According to DFT-r2SCAN, GaMn2Re (Fm-3m, #225) (remark: doubtful: the cells may be in different spin or electronic states, so their differences needn't come from the stated change) has a density of 12.43 g/cm³, a mean distance to the nearest neighbour of 2.513 Å, a lattice constant a of 5.804 Å and a mean distance from the Re site to its 8 nearest neighbours of 2.513 Å. At the M06-SX level, CuSnSr (P6_3/mmc, #194) (on the lattice of SrCuGe) shows a calculated band gap of 0.00 eV.